ordered Hf0.25Zr0.75Si2 in Cm, ordered, space group Imm2 / BEEF-vdW (remark: doubtful: it includes the strain energy of another functional's geometry) / energy relative to the Cm order: -0.040 meV/atom
Cu3AsS3Se in Aem2 / r2SCAN-L (remark: doubtful: it includes the strain energy of another functional's geometry) / energy relative to the Cm order: 0.880 meV/atom
Ag2CdSiS3Te in Pm / r2SCAN0 (remark: doubtful: it includes the strain energy of another functional's geometry) / energy relative to the Cm order: -0.296 meV/atom
MnFeAu4Pd3 in P-1, P-1 atomic arrangement with 67% mixed pairs / PET-OMat-S (machine-learned potential) / energy relative to the Cm order: -0.212 meV/atom
Al2Ga2N2PAs in Amm2, Amm2 atomic arrangement with 67% mixed pairs / r2SCAN / energy relative to the Cm order: -3.905 meV/atom
CaZn3O4 in P1, P1 atomic arrangement with 42% mixed pairs / HSE06 (remark: doubtful: it includes the strain energy of another functional's geometry) / energy relative to the Cm order: 0.215 meV/atom
Cd2Zn2Hg2S3Se3 in P1, P1 atomic arrangement with 56% mixed pairs / MACE-MPA-0 (machine-learned potential) / energy relative to the Cm order: 0.541 meV/atom
Ge2Bi2Te5 in P1, P1 atomic arrangement with 56% mixed pairs / PBE0 (remark: doubtful: it includes the strain energy of another functional's geometry) / energy relative to the Cm order: -2.468 meV/atom
Sc4AsTeSe3 in P-1, P-1 atomic arrangement with 39% mixed pairs / PET-OMAD-S (machine-learned potential) / energy relative to the Cm order: -9.952 meV/atom
Ba2Sr2SnS5 in P1, P1 atomic arrangement with 50% mixed pairs / PBEsol (remark: doubtful: the cells may differ in a second way, such as a distortion that only some of them made, so their differences needn't come from the stated change) / energy relative to the Cm order: -8.891 meV/atom
Ru2PdNiSiGe3 in Pm / HSE06 (remark: doubtful: it includes the strain energy of another functional's geometry) / energy relative to the Cm order: -0.178 meV/atom
BeZnSe2 in Cm / M06-SX (remark: doubtful: it includes the strain energy of another functional's geometry) / energy relative to the Cm order: 27.45 meV/atom
ZrTa3Pt2Ge4 in P-1 / r2SCAN+D3(BJ)-ATM (remark: doubtful: it includes the strain energy of another functional's geometry) / energy relative to the Cm order: -7.756 meV/atom
ordered Hf0.5Zr0.5SSe in Pm / r2SCAN (remark: doubtful: it includes the strain energy of another functional's geometry) / energy relative to the Cm order: 0.008 meV/atom
K2SrZn2Se3S in P-1 / r2SCANh (remark: doubtful: it includes the strain energy of another functional's geometry) / energy relative to the Cm order: -10.59 meV/atom
AuZnInSe3 in Cc, P1 atomic arrangement with 71% mixed pairs / PBEsol / energy relative to the Cm order: -0.262 meV/atom
Ag2CdSnSSe3 in Aem2 / WC (remark: doubtful: it includes the strain energy of another functional's geometry) / energy relative to the Cm order: 36.89 meV/atom
GdYO4 in C2/m, C2/m order with 64% unlike pairs / r2SCAN (remark: doubtful: it includes the strain energy of another functional's geometry) / energy relative to the Cm order: 0.043 meV/atom
CaMgAg3AuIn2 in R3m, R3m atomic arrangement with 50% mixed pairs / rMS-RPBEl (remark: doubtful: it includes the strain energy of another functional's geometry) / energy relative to the Cm order: -11.78 meV/atom
Sn2S3Se in C2/m / MACE-MPA-0+D3(BJ) (machine-learned potential) / energy relative to the Cm order: -2.637 meV/atom
ordered SiS0.5Se1.5 in C2/m, C2/m atomic arrangement with 50% mixed pairs / PBEsol+D3(BJ) (remark: doubtful: it includes the strain energy of another functional's geometry) / energy relative to the Cm order: 0.326 meV/atom
InGaAl2N3P in Imm2 / PET-OMat-S (machine-learned potential) / energy relative to the Cm order: 6.001 meV/atom
ordered Mg0.5Zn0.5S in P1, ordered, space group P1 / HSEsol (remark: doubtful: it includes the strain energy of another functional's geometry) / energy relative to the Cm order: 2.505 meV/atom
Pt10NiPd in P2/m / r2SCAN (remark: doubtful: the cells may differ in a second way, such as a distortion that only some of them made, so their differences needn't come from the stated change) / energy relative to the Cm order: 4.923 meV/atom